Calculated properties

Ba2Au3In4Ga (P-4m2) (-1.5% biaxial strain in the (100) plane) was studied in r²SCAN-L, where its average DOS within approximately ±0.2 eV of the Fermi level equals 0.531 states/eV per atom.